Task: estimate the r2SCAN+rVV10 result for a shorted capacitor of tetragonal (P4mm) BaTiO3 (001) between RuO2-ended SrRuO3(001) electrodes (17 cation planes thick, ending in BaO, at -3% biaxial strain, cubic perovskite SrRuO3 strained to fit the film, abrupt single-domain model) (remark: not checked against measurements; sensitive to the k-mesh; sensitive to spin; carriers spilled into the film in r2SCAN+rVV10, so barriers and fields reflect a pinned band edge, not the interface).
Answer: dielectric displacement at the film centre 40.9 μC/cm2

Q: What does r2SCAN+rVV10 give for a shorted capacitor of tetragonal (P4mm) PbTiO3 (001) between SrO-ended SrRuO3(001) electrodes (13 cation planes thick, ending in TiO2, cubic perovskite SrRuO3 strained to fit the film, abrupt single-domain model, polarity named as it started) (remark: not checked against measurements; the film lost most of its polarization as it relaxed; sensitive to spin)?
A: The dielectric displacement at the film centre is 17.7 μC/cm2.